First-principles data

We ran DFT (r2SCAN) on Fe<sub>3</sub>CoGa (Cm) and found that its magnetic moment per atom is 1.91 μB/atom. We ran HSE06+D3 on Cd2ZnSe3 (Cmc21) and found that its magnetic moment per atom is 0.00 μB/atom. When Bi14O20(SO4) (Cm) is calculated with r²SCAN+rVV10, the magnetic moment per atom is 0.00 μB/atom. When CoMnV<sub>4</sub>O<sub>12</sub> (C2) is calculated with r²SCAN+U, the magnetic moment per atom is 0.44 μB/atom. We ran HSE06+D3 on Fe(OH)2 (P-3m1) and found that its magnetic moment per atom is 0.00 μB/atom. We ran DFT (r2SCAN) on Al<sub>17</sub>O<sub>21</sub>N<sub>3</sub> (P1) and found that its magnetic moment per atom is 0.00 μB/atom. When NaZnP (P4/nmm) is calculated with LAK, the magnetic moment per atom is 0.00 μB/atom. When Ti<sub>3</sub>Mn<sub>2</sub>Ag (P4/mmm) is calculated with DFT (r2SCAN), the magnetic moment per atom is 0.00 μB/atom. We ran hybrid DFT (HSE06) on Tl2MnSnTe4 (I-42m) and found that its magnetic moment per atom is 0.00 μB/atom. We ran DFT (r2SCAN) on Co<sub>13</sub>Ni<sub>2</sub> (P-1) and found that its magnetic moment per atom is 1.77 μB/atom. When double perovskite LiLa<sub>2</sub>RuO<sub>6</sub> is calculated with r²SCAN+rVV10, the magnetic moment per atom is 0.00 μB/atom. When Li<sub>2</sub>Pd<sub>6</sub>B (P4/mmm) is calculated with DFT (r2SCAN), the magnetic moment per atom is 0.00 μB/atom. We ran DFT (r2SCAN) on Ni3Ir13 (Amm2) and found that its magnetic moment per atom is 0.00 μB/atom. When Ba<sub>5</sub>B<sub>4</sub>TeO<sub>14</sub> (P4/mnc) is calculated with DFT (r2SCAN), the magnetic moment per atom is 0.00 μB/atom. We ran DFT (r2SCAN) on Fe<sub>8</sub>Al<sub>3</sub> (R-3m) and found that its magnetic moment per atom is 1.77 μB/atom. We ran DFT (r2SCAN) on CuGaSeS (I2<sub>1</sub>2<sub>1</sub>2<sub>1</sub>) and found that its magnetic moment per atom is 0.00 μB/atom. We ran DFT (r2SCAN) on Mg<sub>2</sub>Si<sub>2</sub>AsP<sub>3</sub> (C2) and found that its magnetic moment per atom is 0.00 μB/atom. We ran DFT (r2SCAN) on ordered In<sub>0.5</sub>Al<sub>0.5</sub>N (Pmc2<sub>1</sub>) and found that its magnetic moment per atom is 0.00 μB/atom. We ran DFT (r2SCAN) on nickel tungstate (NiWO<sub>4</sub>) (P2/c) and found that its magnetic moment per atom is 0.00 μB/atom. When ScPdSb (P63/mmc) is calculated with DFT (r2SCAN), the magnetic moment per atom is 0.00 μB/atom. When LiCaPaF<sub>8</sub> (Pmmm) is calculated with DFT (r2SCAN), the magnetic moment per atom is 0.00 μB/atom. We ran DFT (r2SCAN) on Ca<sub>2</sub>RuIrO<sub>6</sub> (P2<sub>1</sub>/c) (remark: the magnetic order is undecided) and found that its magnetic moment per atom is 0.30 μB/atom. When Sn<sub>4</sub>S<sub>5</sub> (I4/m) is calculated with DFT (r2SCAN), the magnetic moment per atom is 0.00 μB/atom. We ran r²SCAN+rVV10 on sulvanite (Cu<sub>3</sub>VS<sub>4</sub>) and found that its magnetic moment per atom is 0.00 μB/atom. We ran r²SCAN+rVV10 on AgInTeSe (I2<sub>1</sub>2<sub>1</sub>2<sub>1</sub>) and found that its magnetic moment per atom is 0.00 μB/atom. When BaMgFe<sub>4</sub>O<sub>7</sub> (Cc) is calculated with r²SCAN+U, the magnetic moment per atom is 0.00 μB/atom. When ordered Sb<sub>2</sub>Se<sub>2.25</sub>S<sub>0.75</sub> (P-1) is calculated with r²SCAN+rVV10, the magnetic moment per atom is 0.00 μB/atom. We ran revTPSS on Mn3Ni (I4/mmm) and found that its magnetic moment per atom is 0.00 μB/atom. When NaInTe2 (Ibam) is calculated with hybrid DFT (HSE06), the magnetic moment per atom is 0.00 μB/atom. When MnIrO<sub>4</sub> (Cmmm) is calculated with DFT (r2SCAN), the magnetic moment per atom is 0.35 μB/atom. When triclinic magnesium pyroborate is calculated with DFT (r2SCAN), the magnetic moment per atom is 0.00 μB/atom. When Er<sub>3</sub>Ag<sub>2</sub>Ga<sub>9</sub> (Immm) is calculated with DFT (r2SCAN) (remark: 4f moments left out), the magnetic moment per atom is 0.00 μB/atom.